{"compound": "hydroxylated bixbyite Y2O3(111) surface with 3.1 bridging OH groups per nm²", "system": "C atom (in C2H5S; bonded to 2 H, C and S) of reacted EtSH (split into C2H5S (on Y) and H (on O)), 0.52 nm⁻² coverage", "method": "HSE06 ΔSCF on r²SCAN+rVV10 geometries", "remark": "not checked against measurements; other products may be lower", "C 1s core-level shift vs. C bonded to 2 H, C and S in gas-phase EtSH [eV]": -2.23}
{"compound": "amorphous SrTiO3 network", "system": "reaction Ti-O + H2 → Ti-H + H-O of one molecule with one Ti-O bond, one reaction site chosen for a low transition state: 1.98 Å bond, attacked Ti 5-fold coordinated by O, leaving O linked to 3 Ti and 1 Sr, making angles of 96°, 107° and 156° with the bond", "method": "transition-state theory on r²SCAN+rVV10", "remark": "not checked against measurements; a learned potential made the glass; other bonds change too; the search is unsure in glasses with a metal; reducing the cations instead may be far more favourable; the attacked bond doesn't fully break; no tunnelling or back reaction", "reaction rate per bond at 400 °C in equilibrium with a gas reservoir at 1 bar (log10 of the value in s⁻¹)": 0.6, "reaction rate per bond at 900 °C in equilibrium with a gas reservoir at 1 bar (log10 of the value in s⁻¹)": 3.1}